Computed values

At the r²SCAN+rVV10 level, HfCp2Me2 adsorbed on Ru(0001), with a full layer of H in fcc hollows (molecular adsorption, coverage 0.99 nm⁻²) shows a closest nonbonded contact between adsorbate H and surface Ru of 2.90 Å and a maximum adsorption-induced Hf–C bond length change of 0.032 Å.